Ti (Im-3m), at 10 GPa by PBEsol -> density of states within about 0.2 eV of the Fermi level 1.907 states/eV per atom, mean Fermi velocity 3.429 10⁵ m/s